Calculated properties

When C12H12Cl2CuN8O8 (C2/m) is calculated with r²SCAN+rVV10, the E_hull is 543 meV per atom, the cohesive energy Ec is 4.50 eV atom⁻¹ and the D_calc is 2.05 g/cm³.